We ran r2SCAN meta-GGA on a neutral O vacancy in Ba₄O₁₀Zr₃ (No. 139) and found that its change of the net moment by a vacancy is 0.00 μB. When a neutral Se vacancy in MgNa₄Se₆Si₂ (No. 5) is calculated with r2SCAN meta-GGA, the change of the net moment by a vacancy is 0.00 μB. We ran r2SCAN meta-GGA on a neutral O vacancy in Ba₃BiO₉Ru₂ (No. 15) and found that its change of the net moment by a vacancy is 2 μB. We ran r²SCAN+U on a neutral O vacancy in johannsenite (CaMnO₆Si₂) and found that its change of the net moment by a vacancy is 0.00 μB. We ran DFT (PBEsol) on a neutral Mg vacancy in Ba4MgAg3 (Pmm2) and found that its change of the net moment by a vacancy is 0.00 μB. When a neutral N vacancy in inverse perovskite Ca₃NTl is calculated with r2SCAN meta-GGA, the change of the net moment by a vacancy is 0.00 μB. When a neutral N vacancy in C₃N₄Ti₈ (No. 12) is calculated with r2SCAN meta-GGA, the change of the net moment by a vacancy is 0.00 μB. When a neutral C vacancy in CHf₂Pb MAX phase is calculated with r2SCAN meta-GGA, the change of the net moment by a vacancy is 0.00 μB. We ran r2SCAN meta-GGA on a neutral O vacancy in AlMgO₄Sc (No. 160) and found that its change of the net moment by a vacancy is 0.00 μB. We ran r²SCAN+rVV10 on a neutral Ag vacancy in Ag₃BiTe₄ (No. 12) and found that its change of the net moment by a vacancy is 0.00 μB. We ran r²SCAN+rVV10 on a neutral O vacancy in NbO₄Ru (No. 109) and found that its change of the net moment by a vacancy is 0.02 μB. We ran r2SCAN meta-GGA on a neutral Al vacancy in B3 AlAs and found that its change of the net moment by a vacancy is 2.97 μB. We ran r2SCAN meta-GGA on a neutral O vacancy in Cd₃O₈V₂ (No. 4) and found that its change of the net moment by a vacancy is 0.00 μB. When a neutral O vacancy in Al₃Ga₂O₈ (No. 12) is calculated with DFT (PBEsol), the change of the net moment by a vacancy is -2.13 μB. When a neutral Zn vacancy in Mg₂S₂SeZn (No. 36) is calculated with r2SCAN meta-GGA, the change of the net moment by a vacancy is 0.00 μB. We ran r2SCAN meta-GGA on a neutral N vacancy in Ba₃Fe₃N₅ (No. 2) and found that its change of the net moment by a vacancy is 0.64 μB. When a neutral Ag vacancy in Ag₄Se₅Sn (No. 87) is calculated with r²SCAN+rVV10, the change of the net moment by a vacancy is 0.00 μB. We ran r2SCAN meta-GGA on a neutral Al vacancy in Al₃BC₃ (No. 194) and found that its change of the net moment by a vacancy is 0.00 μB. We ran r2SCAN meta-GGA on a neutral O vacancy in IrO₄Sn (No. 14) and found that its change of the net moment by a vacancy is 0.00 μB. When a neutral O vacancy in rock-salt CaO (Fm-3m) is calculated with r2SCAN meta-GGA, the change of the net moment by a vacancy is 0.00 μB. We ran r²SCAN+rVV10 on a neutral Se vacancy in Cd₅Se₄Te (No. 82) and found that its change of the net moment by a vacancy is 0.00 μB. We ran r²SCAN+rVV10 on a neutral Te vacancy in Cd₄HgTe₅ (No. 82) and found that its change of the net moment by a vacancy is 0.00 μB. When a neutral O vacancy in O₄PtSn (No. 109) is calculated with HSE06 hybrid DFT, the change of the net moment by a vacancy is 0.00 μB. When a neutral Se vacancy in HfSe3 (P21/m) is calculated with HSE06+D3, the change of the net moment by a vacancy is 0.00 μB. We ran r²SCAN+rVV10 on a neutral Bi vacancy in Bi₃Sb (No. 160) and found that its change of the net moment by a vacancy is 0.00 μB. When a neutral Te vacancy in CaTe₄Y₂ (No. 10) is calculated with r²SCAN+rVV10 (remark: unsure), the change of the net moment by a vacancy is 0.00 μB. When a neutral O vacancy in Sc3CrO6 (R-3) is calculated with r2SCAN meta-GGA, the change of the net moment by a vacancy is 0.00 μB. We ran DFT (PBEsol) on a neutral Au vacancy in AuGdZn₂ (No. 63) and found that its change of the net moment by a vacancy is 0.12 μB. When a neutral Zn vacancy in BaO₂Zn (No. 63) is calculated with r²SCAN+rVV10, the change of the net moment by a vacancy is 1.76 μB. We ran r²SCAN+rVV10 on a neutral Ag vacancy in Ag₃CsSe₂ (No. 12) and found that its change of the net moment by a vacancy is 0.00 μB. When a neutral C vacancy in C₄CoPr₃ (No. 12) is calculated with r2SCAN meta-GGA (remark: 4f moments left out), the change of the net moment by a vacancy is 0.00 μB. We ran r2SCAN meta-GGA on a neutral Ni vacancy in L10 FeNi (No. 123) and found that its change of the net moment by a vacancy is -0.10 μB.